PET-OMat-S (machine-learned potential) predicts that SrPd2AsP3 in Imm2 has a V/N of 21 Å^3/atom.